DFT results

crystal	space group	theory	remark	result
MgHf2Rh4Sn	R-3m	DFT (r2SCAN)	-	abs. cross section per particle volume (small sphere in water, 400–700 nm) 14 μm²/μm³; abs. cross section per particle volume (small sphere in water, 700–1350 nm) 5.9 μm²/μm³
Ca2InNbO6	P21/c	DFT (r2SCAN)	-	principal EFG component V<sub>zz</sub> at the Ca site -2.49 ×10²¹ V/m²; EFG asymmetry parameter η at the Ca site 0.41; magnitude of C<sub>Q</sub>(Ca) 2.46 MHz; highest pure quadrupole resonance frequency of calcium 0.517 MHz; principal EFG component V<sub>zz</sub> at the In site -2.01 ×10²¹ V/m²; EFG asymmetry parameter η at the In site 0.94
LaMg7Zn5	Imm2	DFT (r2SCAN)	-	cell volume per atom 19.5 Å3/atom
Sr<sub>4</sub>SnAt<sub>4</sub>	C2/m	r²SCAN+rVV10	-	principal EFG component V<sub>zz</sub> at the Sn site -3.40 ×10²¹ V/m²; EFG asymmetry parameter η at the Sn site 0.82
V<sub>3</sub>MoAl	P-1	DFT (r2SCAN)	-	DOS at the Fermi level 0.78 per eV per atom
inverse Heusler Fe<sub>2</sub>CoGa	-	DFT (r2SCAN)	-	imaginary part of the dielectric constant due to interband transitions at 3 eV 13; imaginary part of the dielectric constant due to interband transitions at 5 eV 6.0
Y<sub>2</sub>IrZn<sub>16</sub>	R3m	DFT (r2SCAN)	-	DOS at the Fermi level 0.40 per eV per atom
MoRh<sub>2</sub>Ir	Ama2	DFT (r2SCAN)	-	mean ε2 over 800–2500 nm (interband only, no Drude term) 53
LaAg<sub>2</sub>Si<sub>2</sub>	P4/nmm	DFT (r2SCAN)	-	unscreened Drude ħω_p 4.17 eV; unscreened plasma energy (minimum over polarisation directions) 3.40 eV; lowest plasmon energy ħω_pl 13.27 eV; solar absorptivity of the opaque material 43 %; visible transmittance T<sub>vis</sub> at a film thickness of 10 nm 24 %; bandwidth of hyperbolic dispersion 0.00 eV
Zr5Au4Al	P4/mmm	DFT (r2SCAN)	-	DOS at the Fermi level 0.91 per eV per atom
Ni<sub>5</sub>(TeO<sub>3</sub>)<sub>4</sub>Cl<sub>2</sub>	C2/c	r²SCAN+U+rVV10	-	size of the spin moment per nickel atom with spin-orbit interaction included 1.69 Bohr magnetons
CsTbMgTe<sub>3</sub>	Cmcm	r²SCAN+rVV10 shifted to the HSE06 gap	4f levels left out	calculated E<sub>onset</sub> − E<sub>g</sub> 0.13 eV; lowest photon energy with direct absorption coefficient α<sub>dir</sub> ≥ 10 μm⁻¹ 3.00 eV; direct optical absorption coefficient α at λ = 589 nm 0.00 per μm; ideal solar cell efficiency η (thickness L = 0.5 μm, direct absorption) 12.1 %
Ag<sub>2</sub>Au<sub>3</sub>Zn<sub>6</sub>	Cmmm	DFT (r2SCAN)	-	Ag 4d projected DOS at the Fermi level (states/eV per Ag atom) 0.038; Au 5d projected DOS at the Fermi level (states/eV per Au atom) 0.066; Zn 3d projected DOS at the Fermi level (states/eV per Zn atom) 0.004
ScCuAu	I4mm	DFT (r2SCAN)	-	unscreened Drude ħω_p 4.59 eV; unscreened plasma energy (minimum over polarisation directions) 4.13 eV; lowest plasmon energy ħω_pl 11.85 eV; solar absorptivity of the opaque material 51 %; visible transmittance T<sub>vis</sub> at a film thickness of 10 nm 23 %; bandwidth of hyperbolic dispersion 0.00 eV
BaYTe2F	P4/mmm	r²SCAN+rVV10 shifted to the HSE06 gap	-	refractive index perpendicular to the c axis at 589 nm 3.13; refractive index along the c axis at 589 nm 2.35
In<sub>3</sub>Ga	Cmcm	DFT (r2SCAN)	-	maximum ρλ over the transport axes 9.17 ×10⁻¹⁶ Ω m²
BiZnInF<sub>6</sub>	P312	hybrid DFT (HSE06)	-	calculated bandgap energy 4.37 eV
NaCu3TiSe4	P-43m	DFT (r2SCAN)	-	3d-projected electron count per Cu site in the occupied bands 9.8; Cu 3d-band center vs. VBM (occupied states) -1.88 eV; 3d-projected electron count per Ti site in the occupied bands 2.9; Ti 3d-band center vs. VBM (occupied states) -2.68 eV; 4p-projected electron count per Se site in the occupied bands 4.8; Se 4p-band center vs. VBM (occupied states) -3.35 eV
CdZnSe2	Cm	r²SCAN+rVV10	-	CBM effective mass 0.12 mₑ
LuBiO<sub>4</sub>	P2<sub>1</sub>/c	DFT (r2SCAN)	-	r2SCAN-calculated gap in the absence of spin-orbit effects 1.16 eV
C<sub>16</sub>H<sub>8</sub>F<sub>6</sub>O<sub>2</sub>	P2<sub>1</sub>/c	DFT (r2SCAN)	-	r2SCAN-calculated gap in the absence of spin-orbit effects 2.45 eV
K2Sn2S5	C2/c	r²SCAN+rVV10	-	m<sub>h</sub>* (11° from c) 0.60 mₑ; hole effective mass at 11° from the a* axis 3.7 mₑ; hole effective mass along [010] 5.5 mₑ
monoclinic MgRbScSe3	P21/m	r²SCAN+rVV10	-	average net Bader charge per Rb atom 0.82 e; average net Bader charge per Mg atom 1.63 e; average net Bader charge per Sc atom 1.81 e; average net Bader charge per Se atom -1.42 e
Hf<sub>2</sub>FeRu	P4/mmm	DFT (r2SCAN)	-	imaginary part of the dielectric constant due to interband transitions at 3 eV 21; imaginary part of the dielectric constant due to interband transitions at 5 eV 12